Formula & Symmetry & Case & Method & Remark & Result \\
\hline
BAlNAs & R3m & - & r²SCAN & - & density of states within about 0.2 eV of the Fermi level 0.157 states/eV per atom \\
Ag-Cu compound AgCu8 & I4/mmm & - & optB88-vdW & doubtful: the k-mesh, or the interpolation on it, may be too coarse & density of states within about 0.2 eV of the Fermi level 0.290 states/eV per atom \\
BaCa2LaIr & P4/mmm & on the lattice of BaCa2LaNi & HSE & - & density of states within about 0.2 eV of the Fermi level 0.673 states/eV per atom \\
W-Pt-Cu compound WPtCu & P4/nmm & biaxially strained by +2% in the (110) plane & GGA-PBEsol & - & density of states within about 0.2 eV of the Fermi level 0.459 states/eV per atom; energy relative to the unstrained cell 8.631 meV/atom; mean in-plane stress, positive in tension 4.630 GPa \\
lanthanum iron germanide LaFeGe3 & I4mm & - & rev-vdW-DF2 & - & density of states within about 0.2 eV of the Fermi level 0.507 states/eV per atom \\
Ir2MgAl & P4/mmm & - & WC & - & density of states within about 0.2 eV of the Fermi level 0.299 states/eV per atom; mean Fermi velocity 7.991 10⁵ m/s \\
Mo-Ru-Al compound MoRu2Al & P4/mmm & - & r²SCAN & - & density of states within about 0.2 eV of the Fermi level 0.552 states/eV per atom; mean Fermi velocity 5.146 10⁵ m/s \\
Ir-Pt-Cu-Ga compound IrPtCuGa & F-43m & - & r²SCAN & - & density of states within about 0.2 eV of the Fermi level 0.334 states/eV per atom; mean Fermi velocity 6.450 10⁵ m/s; Drude plasma energy (mean over directions) 5.749 eV; resistivity times mean free path, ρλ (mean over directions) 11.93 10⁻¹⁶ Ω m² \\
aluminum telluride AlTe & Fm-3m & [001] axis strained by +1.5%, remaining dimensions unchanged & LDA+SOC & - & density of states within about 0.2 eV of the Fermi level 0.457 states/eV per atom; mean Fermi velocity 9.510 10⁵ m/s \\
Zr-Nb-Sn compound ZrNbSn & I4/mmm & - & MS0 & - & density of states within about 0.2 eV of the Fermi level 0.532 states/eV per atom \\
Ag-In compound AgIn2 & Fm-3m & - & GGA-PBEsol & - & density of states within about 0.2 eV of the Fermi level 0.357 states/eV per atom; mean Fermi velocity 12.57 10⁵ m/s; shear modulus (Hill average) 17.26 GPa; Young's modulus (Hill average) 47.10 GPa; elastic constant C11 75.86 GPa; elastic constant C12 48.82 GPa \\
BaRh2Si & R-3m & - & SCAN+rVV10 & - & density of states within about 0.2 eV of the Fermi level 0.413 states/eV per atom; mean Fermi velocity 4.548 10⁵ m/s \\
tungsten vanadium carbide WV4C5 & P-6m2 & at the lattice parameters of WMo4C5 & HISS & - & density of states within about 0.2 eV of the Fermi level 0.130 states/eV per atom; spin polarisation near the Fermi level 78.29 %; largest spin moment on one atom 1.139 μB \\
TiIr2Ga & P4/mmm & - & WC & - & density of states within about 0.2 eV of the Fermi level 0.542 states/eV per atom; mean Fermi velocity 5.332 10⁵ m/s \\
platinum silicide Pt2Si3 & P6_3/mmc & - & AM05 & - & density of states within about 0.2 eV of the Fermi level 0.282 states/eV per atom \\
C2Si3 & Cm & - & r²SCAN & doubtful & density of states within about 0.2 eV of the Fermi level 0.211 states/eV per atom \\